DFT results

interstitial oxygen in a stack of amorphous HfO<sub>2</sub> sandwiched between TiN(001) electrodes with 5.2 more O atoms per nm² (distance 4.3 Å to the electrode's outermost atomic plane, interface 1, in the a-HfO<sub>2</sub> layer, 8.6×10¹³ cm⁻²) was studied in HSE06 (remark: one site in one model; includes a wider rearrangement of the stack; another form of the defect shifts it differently; only its sign was checked against measurements), where its ΔΦ<sub>B</sub>,n (> 0 when the effective work function increases) equals 0.51 eV.